DFT results

Pt7Cu [Fm-3m, cubic], Pb replacing Cu, 1 in 4; OFR2 (remark: doubtful: it includes the strain energy of another functional's geometry); ΔE_sub 0.31 eV